r2SCAN run on Sc2Zn6Si3 (P-62m) finished: interband imaginary permittivity ε″ at 3 eV = 20, interband imaginary permittivity ε″ at 5 eV = 11
r2SCAN run on Zr4InC2S (P-6m2, No. 187) finished: interband imaginary permittivity ε″ at 3 eV = 12, interband imaginary permittivity ε″ at 5 eV = 10
r2SCAN run on Sc5In3 (P63/mcm, No. 193) finished: interband imaginary permittivity ε″ at 3 eV = 7.9, interband imaginary permittivity ε″ at 5 eV = 11
r2SCAN run on TaRh6Be5 (Immm, No. 71) finished: interband imaginary permittivity ε″ at 0.5 eV = 94, interband imaginary permittivity ε″ at 0.75 eV = 45, interband imaginary permittivity ε″ at 1 eV = 25, interband imaginary permittivity ε″ at 1.25 eV = 21, interband imaginary permittivity ε″ at 1.5 eV = 20, interband imaginary permittivity ε″ at 2 eV = 20